According to r2SCAN with HSE06 band edges, a substitutional Al impurity at the In site (AlIn) in In2C3N6 (space group R-3c) (reservoirs: phases into which the host would decompose) has a defect formation energy ΔH_D,q (q = 0, E_F = E_V) of 0.69 eV.